Calculated properties

an adlayer of NH3 on Al/Ru-terminated RuAl(110), 1.01 nm² cell / rev-vdW-DF2 (remark: not checked against measurements) / ΔE_ads per adsorbate (mean, 7.9 nm^-2, negative = exothermic) -0.55 eV